Calculations on carbon at the coincidence-lattice interface of copper (111) with the nitrogen-terminated (111) face of TiN (solute coverage 1 atom per 0.66 nm², 4:3 coincidence cell, 30° rotation, TiN strained -2.4% and -2.4%) with RPBE (remark: not checked against measurements; an idealized interface, with no sites tried inside the TiN) yield a lowest segregation energy, referenced to an interstitial site in bulk Cu (negative values favour segregation) of -0.26 eV. Calculations on O at the coincidence-lattice interface between Cu(111) and Si-terminated 3C-SiC(111) (solute coverage 1 atom per 0.72 nm², 13:9 coincidence cell, 13.9° rotation, SiC strained -1.4% and -1.4%) with RPBE (remark: not checked against measurements; an idealized interface, with no sites tried inside the SiC) yield a lowest segregation energy, referenced to an interstitial site in bulk Cu (negative values favour segregation) of -2.52 eV. Calculations on N solute at the Σ5(310)[001] STGB in fcc Cu (preferred interstitial site, areal solute density 1/0.81 nm⁻²) with r2SCAN (remark: this method missed its lab check) yield an energy of the segregated solute minus that of the solute on an interstitial site in bulk Cu of -0.92 eV.